Calculated properties

Within MACE-MPA-0 (machine-learned potential), Ge2SiN4 (I-42d) (-1% biaxial strain in the (001) plane) is found to have an energy difference ΔE with respect to the unstrained lattice of 1.981 meV per atom and a mean in-plane stress σ_∥ (positive = tensile) of -2.790 GPa.
Within SCAN, CuSnO2 (P4/nmm, tetragonal) is found to have a computed E_g of 0.0 eV.
antifluorite rubidium sulfide was studied in GW (G0W0 from PBEsol), where its computed E_g equals 3.6 eV.
SnSeTe (Pm, monoclinic) was studied in DFT-LDA, where its D(E) averaged from about 0.4 eV below to about 0.4 eV above E_F equals 0.433 states/eV per atom.
Within PET-OMat-S (machine-learned potential), cobalt monogermanide (F-43m, cubic) is found to have a ΔE (vs. P213 phase) of 691.3 meV per atom.
TiTa2Al9 (Fmmm, orthorhombic) was studied in PET-OMat-S (machine-learned potential) (remark: without LO-TO splitting), where its top zone-centre optical mode equals 372 1/cm.
lithium bismuthate (R-3c, rhombohedral) was studied in SevenNet-0 (machine-learned potential), where its formation enthalpy equals -1.2 eV per atom.
CsLiSO (P3m1, trigonal) was studied in GGA-PBE, where its average volume per atom equals 26 Å³ per atom.